Computed values

compound & case & theory & calculated zone-center energy gap in a periodic sheet of 68 atoms [eV] \\
\hline
one CO molecule on free-standing monolayer h-BN with a four-atom hole (one N and its three neighbours) whose 6 rim atoms are replaced by O & in its physisorption well & HSE06-D3(BJ) on r²SCAN+rVV10 geometries & 5.87 \\